Calculations on the gas-phase reaction C6H5NH2 + SiF(OSiH3)3 → HF + Si(OSiH3)3(NHC6H5) (second reactant: a molecular model of a fluoride; surface modeled: silica) with transition-state theory with Eckart tunneling on r²SCAN-D4//ωB97X-D3(BJ) (remark: not checked against measurements) yield a log10 of the bimolecular rate constant in cm³/(molecule·s) at 100 °C (high-pressure limit) of -31.0, a log10 of the bimolecular rate constant in cm³/(molecule·s) at 200 °C (high-pressure limit) of -28.1, a log10 of the bimolecular rate constant in cm³/(molecule·s) at 300 °C (high-pressure limit) of -26.2 and a log10 of the bimolecular rate constant in cm³/(molecule·s) at 400 °C (high-pressure limit) of -24.8.

With transition-state theory with Eckart tunneling on ωB97M-V//ωB97X-D3(BJ), we obtain for the gas-phase reaction WCl5 + Si(OH)(CH3)(OSiH3)2 → W(OSi(CH3)(OSiH3)2)Cl4 + HCl (second reactant: a molecular model of a silanol beside a methyl; surface modeled: a low-k organosilicate) (remark: not checked against measurements; overstated, as the saddle lies below the reactants; strong spin-orbit coupling is left out) a log10 of the bimolecular rate constant in cm³/(molecule·s) at 100 °C (high-pressure limit) of -14.0, a log10 of the bimolecular rate constant in cm³/(molecule·s) at 200 °C (high-pressure limit) of -14.6, a log10 of the bimolecular rate constant in cm³/(molecule·s) at 300 °C (high-pressure limit) of -14.9 and a log10 of the bimolecular rate constant in cm³/(molecule·s) at 400 °C (high-pressure limit) of -15.1.